As2BSc (Cm, no. 8), +3% (001) biaxial strain, out-of-plane dimension fixed; PBE; density of states within about 0.4 eV of the Fermi level 0.248 states/eV per atom
CoO2Zn (Cm, no. 8), -3% (001) biaxial strain, out-of-plane dimension fixed; MACE-MPA-0 (machine-learned potential); energy relative to the unstrained cell 21.20 meV/atom; mean in-plane stress, positive in tension -9.645 GPa
c-O2Zr; r2SCAN+rVV10; mean electron effective mass 0.84 electron masses
LiBiO3 (R-3c), on the lattice of LiNbO3; SevenNet-l3i5 (machine-learned potential); lowest optical phonon at the zone centre (negative if imaginary) -225.2 cm⁻¹